Computed values

Q: What does r2SCAN + Landauer transport give for W impurity at the hcp Ru (10-13)[1-210] symmetric tilt GB (on Ru sites, solute coverage 2.25 atoms/nm²) (remark: this method missed its lab check on pure metals' clean boundaries; may not be converged)?
A: The increase in resistance-area product over the clean boundary is 0.061 fΩ m², the area-normalized resistance is 0.379 fΩ m², the mean probability of electron backscattering at the interface is 40.0 % and the areal Landauer conductance is 1.055 ×10¹⁵ S/m².